Rh-Cu-Ni-Al compound Rh6CuNiAl4 (space group I4/mmm) by DFT (r2SCAN) (remark: doubtful: the cell and its end members may not have kept one structure) => formation energy referenced to the P4/mmm phases of Rh3CuAl2 and Rh3NiAl2 -0.843 meV atom⁻¹